DFT results

Q: What does PET-OMAD-S (machine-learned potential) give for Mg2ScPb in P4/mmm, #123 (at the lattice parameters of Mg2ScSn)?
A: The lowest zone-centre optic mode frequency (negative when imaginary) is 126.1 cm^-1.